Computed values

formula & system & method & remark & q(EF = E_VBM), a-Al2O3 [e] & stable defect charge for the Fermi level at the bottom of the conduction band of amorphous Al2O3 [e] \\
\hline
complex of one oxygen vacancy and 2 hydrogen atoms near the a-Al2O3/a-SiO2 interface & 1.7 Å into the amorphous SiO2 from interface 1 & TASK & one site in one model; shallow levels aren't counted; the passivant doesn't stay bonded at the defect; includes a wider rearrangement of the stack & 4 & 0.00 \\